HSE06 on r2SCAN geometries gives an O atom (bonded to 2 In and 2 Zn; 2.96 Å from the defect) at an O vacancy (charge 0; the missing O was bonded to 1 In and 2 Ga; nearest metals Ga at 1.6 Å, Ga at 1.8 Å, In at 2.5 Å, Ga at 3.0 Å and Zn at 3.2 Å) in amorphous indium gallium zinc oxide with an atomic ratio of In:Ga:Zn = 1:3:2 (remark: such values missed their lab check; a learned potential made the glass) a C_Q (e²qQ/h) of ¹⁷O of -2.51 MHz.